r²SCAN+rVV10 gives CuTeSBr [P21/c] a ΔH_f of -0.3 eV atom⁻¹.
r²SCAN+D4 gives YTeI [No. 59] a ΔH_f of -1.7 eV atom⁻¹.
GGA-PBE predicts that sodium tetraiodoaluminate (NaAlI4) [No. 112] has a ΔH_f of -0.9 eV atom⁻¹.
r²SCAN+rVV10 predicts that PaRbSe3 [No. 166] has a ΔH_f of -1.6 eV atom⁻¹.
r2SCAN meta-GGA predicts that ZnNi3B2 [No. 12] has a ΔH_f of -0.3 eV atom⁻¹.
r2SCAN meta-GGA predicts that Cs3I2Cl3 [No. 123] has a ΔH_f of -1.7 eV atom⁻¹.
r2SCAN meta-GGA gives AuPd5Eu2H [No. 47] a ΔH_f of -0.6 eV atom⁻¹.
r2SCAN meta-GGA gives MgMoBe4 [F-43m] a ΔH_f of 0.1 eV atom⁻¹.
r²SCAN+rVV10 predicts that hafnium nitride chloride (HfNCl) [No. 156] has a ΔH_f of -1.9 eV atom⁻¹.
HSEsol gives monoclinic potassium hexachlorotellurate a ΔH_f of -1.3 eV atom⁻¹.
r²SCAN+D4 gives GeCF8 [F-43m] a ΔH_f of -2.3 eV atom⁻¹.
r²SCAN+U gives Cs2LiCeI6 [Fm-3m] a ΔH_f of -1.7 eV atom⁻¹.
r2SCAN meta-GGA predicts that NaTl [Fd-3m] has a ΔH_f of -0.2 eV atom⁻¹. Experiment gives it a formation enthalpy of -37.6 kJ/mol (B32).
r2SCAN meta-GGA gives RbAgC2N2 [No. 140] a ΔH_f of 0.1 eV atom⁻¹.
r²SCAN+U gives FeSrSi2O6 [No. 87] a ΔH_f of -2.9 eV atom⁻¹.
r2SCAN meta-GGA predicts that VKO2 [No. 92] has a ΔH_f of -2.2 eV atom⁻¹.